Computed values

r2SCAN+rVV10 gives the (001) facet of tetragonal dimolybdenum boride in #140 a surface energy per unit area of 3.40 J/m2. PBE-D4 predicts that SiO2 zeolite TON with 10 bridging CF2 groups has a bulk modulus B of 45.6 GPa, a low-frequency dielectric constant of 3.95 and a −ΔE_ads(H2O) of 27.9 kJ/mol. DFT (r2SCAN) predicts that the (113) surface of LaPt2Si2 in P4/nmm has a surface energy per unit area of 1.37 J/m2. PBEsol predicts that MgO: MgO with 1 C and 2 H added, and 1 Mg removed, in charge state +2, structure 22c558 has an E_rel (start = 0) of -1.12 eV. RPBE predicts that the (101) surface of LuNiSi in Pnma has a dissociative chemisorption energy of CH4 with fragments on neighbouring sites at the RPBE level of 0.68 eV. DFT (PBE) predicts that the (111) facet of cubic KPt2 in #227 has a work function φ of 2.61 eV. DFT (r2SCAN) gives tetragonal NaVN2 in #129 a calculated band gap Eg of 0.07 eV. DFT (r2SCAN) predicts that Ba2Ni2Ga3Si in Cm has an E_form of -0.49 eV/atom. r2SCAN predicts that Si-face 3C-SiC(111) terminated with 2/3 ML CN and 1/3 ML Sb under −2% strain has an ionisation potential Ip of 9.18 eV and an EA of 7.61 eV. DFT (r2SCAN) gives rhombohedral TlLaI in #166 a V/N of 38.7 Å3/atom. DFT (r2SCAN) gives the (100) surface of Pd3Ag2S in P4132 (remark: on (100), nearest to Pd) a DFT-r2SCAN reaction barrier for H2 dissociation from the adsorbed molecular precursor of 0.01 eV, a transition-state energy ETS for dissociative adsorption of H2 (r²SCAN) of -0.60 eV and a dissociative chemisorption energy of H2 with fragments on neighbouring sites at the r²SCAN level of -1.16 eV. r2SCAN+rVV10 gives hexagonal YHTe in #187 a calculated smallest direct gap of 1.90 eV.